Simulation summary

hybrid DFT (HSE06) predicts that a Cr dopant on a Zr site in monoclinic zirconium(IV) oxide (remark: this method missed its lab check on levels) has an emission bandwidth at room temperature for electron capture by a center of charge 0 of 0.77 eV.